Calculated properties

The recoil ejection of SiCl2 from the surface of rearranged form of amorphous Si3N4 with NH2 and NH, then modified (added HCl: 6.9 per nm²) (kick along the outward normal to the group SiCl2 as a whole, which has 2 Si-N bonds to the surface and whose Si lies 4.09 Å below the highest atom, 1.16 nm² cell at 0 K, one trajectory after a recoil of 28.07 eV, the departing fragment being the kicked atoms with any ligands that hung on them, less any that have broken away) was studied in r2SCAN molecular dynamics (remark: a learned potential made the glass), where its force pulling the departing fragment back (at 7.3 fs) equals 6.55 eV/Å, its force pulling the departing fragment back (at 14.65 fs) equals 7.36 eV/Å, its force pulling the departing fragment back (at 22.08 fs) equals 6.95 eV/Å, its force pulling the departing fragment back (at 31.04 fs) equals 4.14 eV/Å, its force pulling the departing fragment back (at 40.45 fs) equals 3.28 eV/Å and its force pulling the departing fragment back (at 50.54 fs) equals 2.90 eV/Å.

Within CCSD(T)//ωB97X-D3(BJ), dissociative attachment of an electron to an isolated SbCl3(thf) molecule to give atomic chlorine and a SbCl2(thf)⁻ anion made up of loosely bound fragments (thf: tetrahydrofuran) (remark: not checked against measurements) is found to have a thermochemical threshold energy at 0 K of 1.54 eV.

Within r2SCAN+rVV10, the ligand transfer F* + Al(CH3)3 → CH3* + AlF(CH3)2, which hands CH3 to a top La atom (originally bonded to 9 F; already with 2 CH3 in place of as many F) on LaF3(0001) (1.33 nm² cell) (remark: the ligand ends on another atom) is found to have a C-La distance in the product between the atoms that were meant to bond of 3.72 Å.

Within harmonic transition-state theory on optB88-vdW//rev-vdW-DF2, *Rh(CH2CHCH2)(CO)2 + *O → *Rh(CH2CHCH)(CO)2 + *OH on Rh(111) (remark: the same calculation in rev-vdW-DF2 missed its lab check on barriers; a ligand is bound by another atom than usual) is found to have a log10 of the backward rate constant in s⁻¹ (300 °C, per site at unit coverages) of 2.1.

Within HSE06, the P–F complex (P_Si–F_i) in 4H-SiC (4H polytype, charge +1, spin 1/2, on the quasi-cubic site of Si, about C1 symmetry, nucleus: F with 1 Si at 1.64 Å, part of the defect, 2.02 Å from the atom with the most spin) (remark: this charge is never the stable one) is found to have a net spin on the atom (in its Voronoi cell) of 0.087 electrons, a net s spin on the atom (in its PAW sphere) of 0.007 electrons and a net p spin on the atom (in its PAW sphere) of 0.063 electrons.

the reaction RuCp2* → Ru(Cp)* + (Cp)* on Ru(0001) precovered with 7.5 CO per nm² (1.59 nm² surface supercell) was studied in r2SCAN+rVV10//rev-vdW-DF2 (remark: the same calculation in rev-vdW-DF2 missed its lab check on clean surfaces' barriers; any barrier to entering the layer is left out; DFT didn't follow the whole path), where its energy of the transition state relative to the gas-phase reactant equals -0.63 eV.

Within PBEsol, the band of the antisymmetric Mo-C stretch of C bonded to three Mo and O (mixed with the skeletal bend at C bonded to three Mo and O; one mode per cell) at the reacting site after the step W(CO)6 → W(CO)5* + CO* on uncovered (110) face of molybdenum (1.1 nm² supercell) (remark: the product may have lower forms) is found to have a mean length of the stretching bonds of 2.287 Å.

An O atom (bonded to 4 Zn; 3.15 Å from the defect) at interstitial H (charge -1; as a hydroxyl; nearest metals Zn at 2.4 Å, Zn at 2.4 Å, Zn at 2.4 Å, Zn at 2.7 Å and Ga at 2.9 Å) in amorphous gallium zinc oxide with an atomic Ga:Zn ratio of 1:2 was studied in r2SCAN (remark: not checked against measurements; a learned potential made the glass; it may ionize in a larger cell; metals trap two of the electrons, and in HSE06 such forms are almost never as stable as charge +1; includes a lasting rearrangement of the glass; without the cell's charged background, about 0.2 eV higher per unit of positive charge; with the core hole its sign may differ), where its initial-state O 1s binding-energy shift (relative to its element's mean in the defect-free film) equals -0.26 eV and its initial-state O 1s binding-energy shift (relative to the same atom without the defect) equals -0.44 eV.

Within rev-vdW-DF2, AlH2(N(CH3)3) adsorbed on Al-terminated D023-ZrAl3(110) is found to have a shortest bond from adsorbate Al to surface Al of 2.68 Å, a shortest bond from adsorbate Al to surface Zr of 2.75 Å, a shortest bond from adsorbate H to surface Al of 1.82 Å, a Al-N bond length within the adsorbate of 2.08 Å, a C-N bond length within the adsorbate of 1.49 Å and a longest Al-H bond length within the adsorbate of 1.79 Å.

Within HSE06 on r2SCAN geometries, an O atom (bonded to 1 In and 2 Ga; 3.21 Å from the defect) at an O vacancy with one H 3.0 Å away (charge -1; as H on metal; the missing O was bonded to 2 Ga and 1 Zn; the metals nearest to the vacant site are Zn at 1.8 Å, In at 2.0 Å, In at 2.5 Å, Ga at 3.3 Å and Ga at 3.5 Å) in amorphous In-Ga-Zn oxide (In:Ga:Zn = 2:3:1) (remark: such values missed their lab check; a learned potential made the glass; metals trap two of the electrons, and in HSE06 such forms are almost never as stable as charge +1; includes a lasting rearrangement of the glass) is found to have a quadrupole coupling C_Q of ¹⁷O of 4.50 MHz.

The reaction Si-O + H2 → Si-H + H-O of one molecule with one Si-O bond in ordinary-density a-SiO2 constructed with a bond-switching algorithm (one bond selected for low E_TS, r = 1.62 Å, CN(attacked Si) = 4 O, CN(leaving O) = 2 Si, θ(Si–O–Si) = 122°) was studied in PBE0-D3(BJ) on r2SCAN+rVV10 geometries (remark: the same calculation in r2SCAN+rVV10 missed its lab check on reaction energies; the glass is a bond-switching model; the attacked bond doesn't fully break), where its reaction energy (from the free gas and the empty glass, negative if favourable) equals 0.93 eV.

Within r2SCAN ΔSCF on r2SCAN+rVV10 geometries, a surface Si atom (bonded to N and 2 Si, and to N of the adsorbate; 1.2 Å below the adsorbate-free surface's top heavy atom) beside reacted NF3 (split into N (on Si) and 3 × F (on Si)) on Si(100)(2×1) with 0.5 ML NH2 and 0.5 ML H paired on each dimer, with NH2 confined to one side of the row (surface concentration Γ = 0.85 nm⁻²) (remark: other products may be lower) is found to have a core-level Si 2p3/2 binding energy (from the vacuum level of the adsorbate-free surface, calibrated to one measured line) of 104.52 eV, a core-level Si 2p3/2 binding-energy shift (relative to the substrate's own line) of 1.27 eV, an initial-state part of the Si 2p3/2 shift (relative to the substrate's own line) of 0.64 eV and a final-state (screening) part of the Si 2p3/2 shift (relative to the substrate's own line) of 0.63 eV.

Within HSE06 ΔSCF on r2SCAN+rVV10 geometries, an O atom (in C2HF3O2; bonded to H and C; accepting an H bond from O) of reacted CF3COOH (inserted into a surface Si-N bond) on a-Si2N2O with 1.7 NH2/nm², 3.4 OH/nm² and 3.4 NH/nm² (surface concentration Γ = 0.85 nm⁻²) (remark: not checked against measurements; one small patch, and a learned potential made the glass; the surface is metastable, as it has a lower form; other products may be lower) is found to have a core-level O 1s binding-energy shift (relative to O bonded to H and C in gaseous CF3COOH) of -2.63 eV.

Within DD-PBE0 on HSE06 geometries, vanadium incorporated on the Ti sublattice in rutile TiO2 (P42/mnm) (charge 0, spin 1/2, about C2v symmetry, nucleus: V with 6 O at 1.73 to 2.16 Å, part of the defect and with the most spin) (remark: its structure isn't quite that of the measured centre) is found to have a net spin on the atom (in its Voronoi cell) of 0.954 electrons.

Within HSE06-D3(BJ) on r2SCAN+rVV10 geometries, one N atom on free-standing graphene with a divacancy whose 4 rim atoms each carry one H (remark: r2SCAN+rVV10 missed the one such barrier measured; an electronic state is unsure; a trap on the path costs more to leave; assumes that the spin changes freely; partly strain, at r2SCAN+rVV10's lattice constant) is found to have a barrier to pass through the sheet from where it lands of 1.78 eV.

Within r2SCAN, the In–O complex (In_Ga–O_i) in β-Ga2O3 (charge-state-specific ground-state geometry) (remark: the pair may not be bound; not checked against measurements) is found to have a relaxation volume (charge +1, Fermi level at the valence band top) of 16.0 Å³ and a relaxation volume (charge +1, Fermi level at the conduction band bottom) of 23.2 Å³.

Within r2SCAN, polar o-ZrO2 co-doped on the cation sublattice with Sc (12.5%) and Mo (6.25%) (zero stress, single Zr26Sc4Mo2O64 SQS, homogeneous polarization switching via the tetragonal phase) (remark: the same calculation in r2SCAN+rVV10 missed its lab check; real films switch at far lower fields) is found to have an intrinsic coercive field from the path's steepest slope (forward) of 6.1 MV/cm and an intrinsic coercive field from the path's steepest slope (backward) of 6.1 MV/cm.

Within HSE06 on r2SCAN+rVV10 geometries, wurtzite-type GaN with magnesium substituted on 8.33% and titanium on 8.33% of the cation sites (biaxially strained (-2%) (0001) film, single Ga40Mg4Ti4N48 SQS, coherent polarization reversal through the layered hexagonal phase) (remark: not checked against measurements) is found to have a switching barrier of 571.7 meV per formula unit.

the reaction CH3CH2CH2CH2* → CH3CH2CH2CH* + H* on Al-terminated Ni2Al3(10-11) was studied in r2SCAN+rVV10//rev-vdW-DF2 (remark: the same calculation in rev-vdW-DF2 missed its lab check), where its activation barrier from the adsorbed reactant equals 1.47 eV.

RuCl(CO)2 adsorbed on RuAl(110) exposing both Al and Ru atoms was studied in rev-vdW-DF2 (remark: this method missed its lab check), where its formation energy (against Ru(s), CH4(g), H2O(g), HCl(g) and H2(g)) equals 1.23 eV.

Within LDA, polar orthorhombic (Pca21) Hf0.5Zr0.5O2 with Ce on 6.25% of the cation sites ((001) layer under equibiaxial strain of +3%, one Hf15Zr15Ce2O64 special quasi-random cell, domain-wall-free switching through Pbcm with oxygen displaced across the cation layers) (remark: the same calculation in r2SCAN+rVV10 missed its lab check; real films switch at far lower fields) is found to have an intrinsic coercive field from the path's steepest slope (forward) of 13.9 MV/cm and an intrinsic coercive field from the path's steepest slope (backward) of 13.9 MV/cm.

Within r2SCAN+rVV10, an antipolar o-Hf0.5Zr0.5O2 (100) film (Pbca, freestanding, 6 cation layers thick) (2 HCl adsorbed on each side of the slab per 27 Å² cell, Hf and Zr on alternating planes, indexed to a 10.0 × 5.2 × 5.1 Å bulk cell) (remark: not checked against measurements) is found to have a surface stress along the cell's 5.06 Å edge (positive if tensile) of -1.83 N/m, a surface stress perpendicular to the cell's 5.06 Å edge (positive if tensile) of -2.46 N/m and a magnitude of the shear surface stress along the cell's 5.06 Å edge of 0.01 N/m.

the gas-phase conversion of Ir(CH3O)F5 to Ir(CH3O)2F4 via protonolysis by CH3OH with release of HF was studied in ωB97M-V//ωB97X-D3(BJ) (remark: this method missed its lab check on activation energies; one step's saddle wasn't found in DFT; strong spin-orbit coupling is left out), where its transition-state enthalpy at 298 K (relative to the separated reactants, quartet path, step 2 of 2) equals 52.1 kJ/mol.

Within HISS, interstitial H near the interface of Hf0.5Zr0.5O2/SiO2 on Si(001) (0.7 Å into the amorphous SiO2 from interface 1, the upper (001) face of Si against SiO2, bonded to 2 Si at charge +1, bonded to 1 Si at charge -1) (remark: one site in one model; a metastable level in HSE06; its rebonding leaves an atom further out short of a bond; its depth differs with its charge; the same calculation in HSE06 missed its lab check) is found to have a transition level above valence band of Si (+1/0) of 0.91 eV.